First-principles data

KGaSe2 [I-4m2], (1 1 4) surface
functional: r2SCAN+rVV10
surface energy: 0.4 J/m2

RbNbS2 [P-6m2], wavelength: 780, thickness: 1500, diameter: 20, bias: 2, gap: HSE06, bands: hse06
functional: HSE06, with r2SCAN's spin-orbit correction
calculated band gap in the photodiode: 1.03 eV

SnO [R-3]
functional: DFT (r2SCAN)
shear modulus: 10 GPa
Young's modulus: 27 GPa

PdO2 [Pnnm]
functional: DFT (r2SCAN)
net moment: 0.0 μB/atom

pyrite-type ZnSe2
functional: DFT (r2SCAN)
bulk modulus: 66 GPa

LaBiTh2O4 [P4/nmm]
functional: hybrid DFT (HSE06)
calculated band gap: 1.0 eV

TlScSe2 [R-3m]
functional: hybrid DFT (HSE06)
complexity factor of the electrons in HSE06: 3.2
electron mass in HSE06, in the lightest direction: 0.69 mₑ
electron mass in HSE06, in the heaviest direction: 0.99 mₑ
least vertical distance from the electrons' band to the next, near its edge, in HSE06: 0.32 eV
assured complexity factor of the electrons in HSE06: 3.2
assured density-of-states mass of the electrons in HSE06: 1.86 mₑ

Ga5Al7O16 [R3m]
functional: hybrid DFT (HSE06)
calculated band gap: 3.5 eV

Ba2WO4(O2) [P2_1/c]
functional: r2SCAN+rVV10
volume: 16 Å³/atom

Tl2Pb2O3 [I213]
functional: hybrid DFT (HSE06)
calculated least direct gap: 2.84 eV

La2HfTiO7 [Ima2]
functional: DFT (r2SCAN)
static permittivity: 37

Tl2LaAgTe3 [Cmcm]
functional: DFT (r2SCAN)
energy of formation: -0.8 eV/atom